Simulation summary

crystal	space group	case	theory	remark	net magnetic moment μ [Bohr magnetons per atom]
Li9Mg2CoO3	P-3m1, #164	-	LDA (VWN)	-	0.07
(11-20) RbFeO6I surface	P312, #149	10.1 Å film	rMS-RPBEl	-	0.33
(11-20) Mn6CN2 surface	P-31m, #162	7.1 Å film	HSE06 hybrid DFT	-	2.12
TaCo2Ni	-	film with its surfaces parallel to the (100) planes, about 9 Å thick	DFT (PBEsol)	-	0.37
(100) MnPdNiGa surface	I-4m2, #119	9.5 Å film	MGGAC	-	1.19
Ir2Co4Pt	Imm2	(100) surface, 3.9 Å film	DFT (PBEsol)	-	1.15
(001) dipotassium hexabromoosmate surface	C2/m, #12	11.9 Å film	vdW-DF-C09	-	0.22
(100) Np2Ni2In surface	P4/mbm, #127	3.5 Å film	HSEsol	not the ground state	1.72